Calculations on ZrZnGa2 intermetallic (space group No. 123) (1.5 GPa) with HSE yield an electronic DOS in a window of about ±0.2 eV centered on the Fermi energy of 0.217 states/eV per atom and a Fermi-surface average of v_F of 9.794 10⁵ m/s.
Calculations on hcp Ru (space group No. 194) (ε_[11-20] = +3%, uniaxial) with r²SCAN yield an electronic DOS in a window of about ±0.2 eV centered on the Fermi energy of 0.788 states/eV per atom, a Fermi-surface average of v_F of 6.614 10⁵ m/s, an energy difference ΔE with respect to the unstrained lattice of 17.82 meV per atom and an axial stress under uniaxial loading (tensile positive) of 13.59 GPa.
With HSE, we obtain for VRuPtPd intermetallic (space group No. 47) an electronic DOS in a window of about ±0.2 eV centered on the Fermi energy of 0.643 states/eV per atom and a Fermi-surface average of v_F of 4.140 10⁵ m/s.
Calculations on Co2CaSiSb (space group No. 107) ((001) plane strained biaxially by +1.2%) with HSE yield an electronic DOS in a window of about ±0.2 eV centered on the Fermi energy of 0.229 states/eV per atom, an energy difference ΔE with respect to the unstrained lattice of 3.218 meV per atom and an average in-plane stress (tensile positive) of 2.454 GPa.
With r²SCAN, we obtain for ordered Al0.875In0.125 (space group No. 225) an electronic DOS in a window of about ±0.2 eV centered on the Fermi energy of 0.394 states/eV per atom.
With rev-vdW-DF2, we obtain for ordered Hf2.5Zr0.5GaN (space group No. 38) (same cell size and shape as ZrV5Ga2N2) an electronic DOS in a window of about ±0.2 eV centered on the Fermi energy of 0.531 states/eV per atom.
With GGA-PBEsol, we obtain for RbSnTe2F (space group P21/m) (on the lattice of RbSnSe2F) an electronic DOS in a window of about ±0.2 eV centered on the Fermi energy of 0.238 states/eV per atom.
With r²SCAN, we obtain for Sc3SeTe2 (space group No. 71) an electronic DOS in a window of about ±0.2 eV centered on the Fermi energy of 0.612 states/eV per atom.
Calculations on Fe2Al3 intermetallic (space group No. 164) (same cell size and shape as Fe2Ga3) with r²SCAN yield an electronic DOS in a window of about ±0.2 eV centered on the Fermi energy of 0.412 states/eV per atom, a degree of spin polarisation around E_F of -42.86 % and a largest atomic spin magnetic moment of 2.337 Bohr magnetons.
With optB88-vdW, we obtain for Ru2SrGeP (space group No. 107) an electronic DOS in a window of about ±0.2 eV centered on the Fermi energy of 0.495 states/eV per atom.
With AM05, we obtain for V8Ir (space group I4/mmm) an electronic DOS in a window of about ±0.2 eV centered on the Fermi energy of 1.113 states/eV per atom.
With r²SCAN+SOC, we obtain for Ti2MoCu intermetallic (space group No. 123) an electronic DOS in a window of about ±0.2 eV centered on the Fermi energy of 0.937 states/eV per atom and a Fermi-surface average of v_F of 3.343 10⁵ m/s.
Calculations on ScZrV2As2 (space group I4mm) with WC yield an electronic DOS in a window of about ±0.2 eV centered on the Fermi energy of 0.441 states/eV per atom.
With r²SCAN, we obtain for titanium rhodium germanide (TiRh2Ge2) (space group No. 139) ((001) plane strained biaxially by +1%) an electronic DOS in a window of about ±0.2 eV centered on the Fermi energy of 0.568 states/eV per atom, an energy difference ΔE with respect to the unstrained lattice of 2.582 meV per atom and an average in-plane stress (tensile positive) of 2.526 GPa.
Calculations on SrCu intermetallic (space group No. 166) ([0001] axis strained by -3%, remaining dimensions unchanged) with GGA-PBEsol yield an electronic DOS in a window of about ±0.2 eV centered on the Fermi energy of 0.564 states/eV per atom, a Fermi-surface average of v_F of 4.659 10⁵ m/s, an energy difference ΔE with respect to the unstrained lattice of 3.169 meV per atom and an axial stress under uniaxial loading (tensile positive) of -1.128 GPa.
With rev-vdW-DF2, we obtain for W4Pt intermetallic (space group No. 166) an electronic DOS in a window of about ±0.2 eV centered on the Fermi energy of 0.952 states/eV per atom.
With r²SCAN, we obtain for copper aluminum tin oxide (CuAlSn2O6) (space group No. 146) (8 GPa) an electronic DOS in a window of about ±0.2 eV centered on the Fermi energy of 0.603 states/eV per atom.
With WC, we obtain for WRu2Pt intermetallic (space group No. 123) an electronic DOS in a window of about ±0.2 eV centered on the Fermi energy of 0.493 states/eV per atom and a Fermi-surface average of v_F of 5.332 10⁵ m/s.
Calculations on yttrium copper phosphide (YCu2P2) (space group No. 164) with GGA-PBEsol yield an electronic DOS in a window of about ±0.2 eV centered on the Fermi energy of 0.458 states/eV per atom, a Hill shear modulus of 46.78 GPa, a Young's modulus (Voigt–Reuss–Hill average) of 123.8 GPa, a C11 of 198.8 GPa, a C12 of 72.10 GPa and a C13 of 80.74 GPa.
Calculations on NbNi intermetallic (space group No. 123) (same cell size and shape as VNi) with SOGGA11 yield an electronic DOS in a window of about ±0.2 eV centered on the Fermi energy of 0.724 states/eV per atom, a Fermi-surface average of v_F of 5.088 10⁵ m/s and a largest atomic spin magnetic moment of 0.000 Bohr magnetons.
With LDA, we obtain for L12 AlPt3 ((110) plane strained biaxially by -1.6%) an electronic DOS in a window of about ±0.2 eV centered on the Fermi energy of 0.630 states/eV per atom, a Fermi-surface average of v_F of 4.022 10⁵ m/s, an energy difference ΔE with respect to the unstrained lattice of 10.63 meV per atom and an average in-plane stress (tensile positive) of -7.746 GPa.
Calculations on Y2Rh2Cu intermetallic (space group No. 71) with LDA yield an electronic DOS in a window of about ±0.2 eV centered on the Fermi energy of 0.551 states/eV per atom.
Calculations on LiAu5Al (space group P4/mmm) with LDA yield an electronic DOS in a window of about ±0.2 eV centered on the Fermi energy of 0.304 states/eV per atom.
With LDA, we obtain for YAg2In (space group Fm-3m) an electronic DOS in a window of about ±0.2 eV centered on the Fermi energy of 0.332 states/eV per atom and a Fermi-surface average of v_F of 7.361 10⁵ m/s.